DFT results

## tetragonal hafnium telluride (HfTe) (I41md, #109)
DFT-r2SCAN results
mean atomic volume: 23.5 Å³/atom

## V2Zn3 (I4/mmm)
DFT-r2SCAN results
max. atomic-sphere spin moment ms: 1.67 μB

## tetragonal Ba2LaCr2TaO8 (P4/mmm, #123)
r²SCAN+U results
max. atomic-sphere spin moment ms: 2.81 μB

## Zn4B6O12S (I-43m)
r²SCAN + SOC results
valence-band spin splitting Δv: 0.00 meV
spin-orbit-induced spin splitting in the conduction band: 0.00 meV